First-principles data

We ran r²SCAN+rVV10 on one lithium atom on free-standing graphene with a double vacancy whose 4 edge atoms are replaced by oxygen (remark: this method missed its lab check) and found that its E_ads at the most favorable site, referenced to the isolated atom, positive for binding is 2.82 eV, its ΔE at the most stable site vs. bulk Li is -1.20 eV and its energy change from an adatom on the pristine sheet to the most stable site is -1.44 eV.
We ran B3LYP-D4/C-PCM on the second intermediate in the aqueous cleavage of the Si-C bond of Si(OH)3-C≡CH (a cluster model of a low-k film, as made or after a plasma) by F⁻ (3 further explicit waters, etchant at 1 mol/L, associative path; at this point: with the bond broken and a new group on the center) and found that its interatomic distance r(Si-C) for the bond to the departing group is 3.715 Å, its d(Si–F) of the new bond is 1.619 Å and its angle of the new bond relative to the bond to the leaving group is 146 deg.
When a Si atom (in Cl2Si2; bonded to Cl and Si, and to 2 Si and 2 Ti of the surface; one of 2 alike) of reacted Si2Cl6 (split into Cl2Si2 (on Si and Ti), 3 × Cl (on Ti) and Cl (on Si and Ti)) on bare C54-TiSi2(001) (coverage 0.64 per nm²) is calculated with r²SCAN on r²SCAN+rVV10 geometries (remark: the thin slab distorts; the surface is metastable, as it has a lower form; other products may be lower), the net Bader charge of the silicon atom in the ground state is 0.37 e, the final-state partial charge on Si from Bader analysis, including the charge of the core hole is -0.51 e, the core-hole-induced increase in the adsorbate's Bader electron count (overestimates CT) is 1.34 and the initial-state Si 2p3/2 CLS range over like atoms (max − min) is 0.08 eV.
We ran HSE06 ΔSCF on r²SCAN geometries on In on Sn's site in rutile SnO2 (space group P42/mnm) (charge -1, atom: Sn with 6 O at 2.03 to 2.08 Å, 3.2 Å from the defect) (remark: such values missed their lab check, which had only other elements) and found that its Sn 3d core-level shift (CLS) referenced to the ideal bulk crystal is -0.52 eV.
When acac* + N2H4* → Hacac* + NH2NH* on Rh(111) (Hacac: acetylacetone (enol), acac: acetylacetonate) is calculated with harmonic transition-state theory on optB88-vdW//rev-vdW-DF2 (remark: the same calculation in rev-vdW-DF2 missed its lab check on barriers; a lower minimum lies just before the saddle), the log10(k_f/s⁻¹) at 200 °C, per site at unit coverages is 10.2, the log10(k_f/s⁻¹) at 300 °C, per site at unit coverages is 10.5 and the log10(k_f/s⁻¹) at 400 °C, per site at unit coverages is 10.7.
When a C atom (in CO; bonded to O, and to 3 Pt of the surface) of the adsorbed product of the step Mo(CO)6 → Mo(CO)5* + CO* on Pt(111) (clean surface) (coverage 0.94 per nm²) is calculated with PBEsol ΔSCF on r²SCAN+rVV10 geometries (remark: not checked against measurements; the program warned about the relaxation's electronic state; the product may have lower forms), the chemical shift ΔE_b of the C 1s photoelectron line after adding the work function of the surface without adsorbates, taking C attached to O and Mo in gas-phase Mo hexacarbonyl as zero is -1.71 eV.
We ran r²SCAN+rVV10 on the ligand transfer O* + SOCl2 → O-SOCl* + Cl*, which hands Cl to a top Mg atom (originally bonded to 5 O) on (100)-oriented MgO with a clean surface (1.41 nm² cell) (remark: not checked against measurements) and found that its E_ads before reaction (negative = bound) is -1.88 eV and its reaction energy from the separated reactants to the product, at the best site found is -1.49 eV.
When CH3/Al3Ti(110) adlayer system with Al termination (1.4 nm² cell) is calculated with rev-vdW-DF2 (remark: the surface itself rearranges; at best metastable in rev-vdW-DF2; may be far too high, as forms that rebuild the surface were set aside), the work function of the adsorbate-covered surface at 11.4 per nm² is 4.42 eV, the layer-averaged Bader charge of the adsorbates at a surface density of 11.4 nm⁻² is -0.74 e, the work function of the adsorbate-covered surface at 12.9 per nm² is 4.47 eV, the layer-averaged Bader charge of the adsorbates at a surface density of 12.9 nm⁻² is -0.78 e and the work function of the adsorbate-covered surface at 13.6 per nm² is 4.28 eV.
When the addition RuO4(g) + BH3(g) → RuH(O)3(BH2O)(g) is calculated with ωB97X-D3(BJ) (remark: a species has a lower, rearranged form), the d(B–H) of the broken bond in the product is 2.38 Å, the residual B···H Mayer bond order in the product after cleavage of that bond is 0.00, the new Ru–H bond length in the product is 1.58 Å, the Mayer bond order (MBO) of the newly formed Ru–H bond in the product is 0.85, the new B–O bond length in the product is 1.34 Å and the Mayer bond order (MBO) of the newly formed B–O bond in the product is 1.28.
We ran LAK on r²SCAN geometries on an O atom (bonded to 3 In and 1 Zn; 3.26 Å from the defect) at an O vacancy (charge 0; the missing O was bonded to 2 In and 2 Zn; nearest metals In at 1.4 Å, Zn at 1.8 Å, Zn at 2.6 Å, In at 2.6 Å and Zn at 3.1 Å) in amorphous In-Ga-Zn oxide (In:Ga:Zn = 5:1:3) (remark: such values missed their lab check; a learned potential made the glass; the sign means little, as η is near 1) and found that its ¹⁷O quadrupolar coupling constant C_Q is 1.86 MHz.
We ran rev-vdW-DF2 on the elementary step *SiO → *O + *Si on Ir(111) (remark: not checked against measurements) and found that its surface reaction energy ΔE, each adsorbate in its own cell is 0.48 eV.
When Cl atom adsorption on the (110) surface of molybdenum (Mo) (space group Im-3m, No. 229) (unreconstructed, with the step along [1-11], on the vicinal (5 4 -1) surface with terraces 11.5 Å wide, one Cl per 8.1 Å of step) is calculated with DFT-PBEsol (remark: not checked against measurements), the energy gain on moving from the preferred terrace site to the preferred step site (positive if more stable at the step) is 0.30 eV, the change in step formation energy per unit length when Cl moves from a terrace site to a step site is -37 meV/Å, the log₁₀ of the step/terrace Boltzmann population ratio per site at 25 °C (lowest-energy site of each, dilute limit) is 5.1, the log₁₀ of the step/terrace Boltzmann population ratio per site at 200 °C (lowest-energy site of each, dilute limit) is 3.2 and the log₁₀ of the step/terrace Boltzmann population ratio per site at 400 °C (lowest-energy site of each, dilute limit) is 2.3.